Formula, Symmetry, Case, Method, Valence band maximum below the vacuum level [eV], experiment
In2NAs, R3m, "(11-20) surface, 5.8 Å film", WC, 4.75, -
(10-10)-oriented wurtzite indium(III) arsenide surface, -, 3.8 Å slab, DFT-PBE, 5.06, InAs (F-43m): ionisation energy = 5.3 eV (photoemission threshold)
(100)-oriented TiZrSr2O6 surface, I4/m, 11.4 Å slab, DFT-PBE, 6.03, -
(11-20)-oriented PbSb2O6-type strontium metaantimonate surface, -, 10.7 Å slab, DFT-HSE06, 8.37, -
Bi2O2BrCl, Imma, "sheet, 1 layer", r2SCAN+D3(BJ), 7.59, -
Mg5S3Se2, Cm, "(010) surface, 4.1 Å film", DFT-PBEsol, 6.61, -
(010)-oriented Sc3Y2N5 surface, Immm, 4.6 Å slab, DFT-PBEsol, 3.11, -
alpha-quartz GeO2, P3221, "(0001) surface, 9.5 Å film", PBE0@PBE, 9.97, -